Computed values

Formula	Space group	Theory	Calculated smallest direct gap [eV]
ordered AlAs₀.₅Sb₀.₅	P3m1, trigonal	GW (G0W0@PBEsol)	1.041
BNbO4	I41/amd	DFT (PBEsol)	2.567